Calculated properties

| Formula | Symmetry | Theory | Result |
|---|---|---|---|
| SmMoO3 | Cmcm | Boltzmann equation in r2SCAN+U | off-diagonal share of the phonon thermal conductivity at 300 K in an r2SCAN+U BTE calculation 2.00 %; average frequency-normalised phonon broadening at 300 K at the r2SCAN+U level 1.3 % |
| AlMoF6 | P21/c | Boltzmann equation in r2SCAN+U+rVV10 | off-diagonal share of the phonon thermal conductivity at 300 K in an r2SCAN+U BTE calculation 5.40 %; average frequency-normalised phonon broadening at 300 K from r2SCAN+U Boltzmann transport calculations 1.90 % |
| CuAl2O4 | I41/amd | Boltzmann equation in r2SCAN+U | off-diagonal share of the phonon thermal conductivity at 300 K in an r2SCAN+U BTE calculation 12.60 %; average frequency-normalised phonon broadening at 300 K at the r2SCAN+U level 2.6 % |
| BiCoTeO6 | P-31c | Boltzmann equation in r2SCAN+U | off-diagonal share of the phonon thermal conductivity at 300 K in an r2SCAN+U BTE calculation 3.91 %; ratio of maximum to minimum directional lattice thermal conductivity at 300 K from the Boltzmann transport equation with r2SCAN+U 1.49; minimum over directions of the lattice thermal conductivity κl at 300 K from Boltzmann transport using r2SCAN with a Hubbard U correction 6.11 W/m-K; average frequency-normalised phonon broadening at 300 K from r2SCAN+U Boltzmann transport calculations 0.85 %; average lattice thermal conductivity at 300 K (r2SCAN+U) 8.10 W/m-K |
| KNaNi2O4 | C2/m | Boltzmann equation in r2SCAN+U | off-diagonal share of the phonon thermal conductivity at 300 K in an r2SCAN+U BTE calculation 2.00 %; average frequency-normalised phonon broadening at 300 K from r2SCAN+U Boltzmann transport calculations 1.90 % |
| Mn2GeO4 | Pbam | Boltzmann equation in r2SCAN+U | off-diagonal share of the phonon thermal conductivity at 300 K in an r2SCAN+U BTE calculation 6.38 %; average frequency-normalised phonon broadening at 300 K at the r2SCAN+U level 2.3 % |
| Zn2Mo3O8 | P63mc | Boltzmann equation in r2SCAN+U | off-diagonal share of the phonon thermal conductivity at 300 K in an r2SCAN+U BTE calculation 3.37 %; ratio of maximum to minimum directional lattice thermal conductivity at 300 K from the Boltzmann transport equation with r2SCAN+U 1.60; minimum over directions of the lattice thermal conductivity κl at 300 K from Boltzmann transport using r2SCAN with a Hubbard U correction 7.12 W/m-K; average frequency-normalised phonon broadening at 300 K at the r2SCAN+U level 1.3 %; average lattice thermal conductivity at 300 K (r2SCAN+U) 9.95 W/m-K |
| V2Te2O7F2 | P-1 | Boltzmann equation in r2SCAN+U+rVV10 | off-diagonal share of the phonon thermal conductivity at 300 K in an r2SCAN+U BTE calculation 18.00 %; lattice thermal conductivity anisotropy ratio κ_max/κ_min at 300 K (dispersion-corrected r2SCAN+U) 2.4; avg. phonon Γ/ω (r2SCAN+U+vdW, 300 K) 4.4 % |